Calculated properties

baddeleyite-type HfO2, H–H complex (H_i–H_i), net spin 1 μB at charge -1 and 0 μB at charge -2, in a metastable form at charge -1 by DD-r2SCAN (remark: one charge is never the lowest (negative U); it has rearranged away from the named sites; the pair isn't bound at some charges; the carrier changes its orbital on the way; the host also self-traps holes; such barriers missed their lab check, and real ones can be far lower) -> Marcus activation energy for hole capture by the defect in charge state -2 0.27 eV